Computed values

According to rigid-ion Morse (force field), MgZnO2 (R-3m) has a total energy with respect to the Fmm2 structure of -116.6 meV per atom.